Simulation summary

Formula	Space group	System	Method	Result
tetragonal TaOsRh<sub>2</sub>	P4/mmm, tetragonal	-	MACE-MPA-0 (machine-learned potential)	bulk modulus 302 GPa
triclinic Hg<sub>2</sub>MnZnS<sub>2</sub>Se<sub>2</sub>	P1, triclinic	ε<sub>biax</sub> = +3% in the (001) plane	r2SCAN meta-GGA	volume 25.6 Å³ per atom